Calculations on a sheet of rhombohedral magnesium telluride (MgTe) (#166) (2 layers) with rMS-RPBEl yield a VBM depth below vacuum of 5.78 eV.
Calculations on a sheet of PH4I (P4/nmm) (1 layer) with HSE06+D3 yield a VBM depth below vacuum of 6.79 eV.
Calculations on a sheet of rhombohedral CdAt₂ (#166) (2 layers) with HSE06+D3 yield a VBM depth below vacuum of 6.34 eV.
With mBEEF, we obtain for a sheet of trigonal Pt₂SnSe₆ (#162) (1 layer) a VBM depth below vacuum of 6.25 eV.
Calculations on a tetragonal Ag₂MgGeTe₄(100) slab (#121) (12.7 Å film) with hybrid DFT (HSE06) yield a VBM depth below vacuum of 6.03 eV.
Calculations on the (001) surface of MgSi2O5 (Cmcm) (9.6 Å film) with r2SCAN+D3(BJ)-ATM yield a VBM depth below vacuum of 7.60 eV.
With DFT (r2SCAN), we obtain for a (100)-oriented surface of ferruccite (sodium tetrafluoroborate) (#63) (3.4 Å film) a VBM depth below vacuum of 9.72 eV.
Calculations on a rhombohedral AuK₂Cs₃As₂(11-20) slab (#166) (8.9 Å film) with DFT (r2SCAN) yield a VBM depth below vacuum of 2.21 eV.
Calculations on the (001) surface of alpha-cristobalite SiO2 (P41212) (12.3 Å film) with N12-SX yield a VBM depth below vacuum of 9.22 eV. Experimentally, SiO2 (amorphous) has an ionisation energy of 9.4 eV.
Calculations on a sheet of monoclinic GaInSe₃ (#11) (3 layers) with HSE06+D3(BJ) (remark: doubtful) yield a VBM depth below vacuum of 6.08 eV.
With hybrid DFT (HSE06), we obtain for the (11-20) surface of SnGe4S2Te3 (R3m) (8.1 Å film) a VBM depth below vacuum of 5.12 eV.
With PBEsol+D3(BJ), we obtain for a (11-20) film of Zn₂HgS₃ (about 8 Å thick (on the ordered crystal's own axes), with Se for the outermost S) a VBM depth below vacuum of 5.79 eV.
Calculations on a triclinic HgIn₆Te₄(110) slab (#2) (4.0 Å film) with HSE12 (remark: doubtful: this k-mesh is coarse for a metal) yield a VBM depth below vacuum of 4.99 eV.
With DFT (r2SCAN), we obtain for a hexagonal VCsI₃(10-10) slab (#194) (13.8 Å film) (remark: not the ground state) a VBM depth below vacuum of 3.91 eV.
With DFT (r2SCAN), we obtain for the (11-20) surface of NaLiZnTe2 (P3m1) (11.0 Å film) a VBM depth below vacuum of 5.11 eV.
With SCAN+rVV10, we obtain for a rhombohedral YbCsS₂(11-20) slab (#166) (5.9 Å film) (remark: 4f levels left out) a VBM depth below vacuum of 4.01 eV.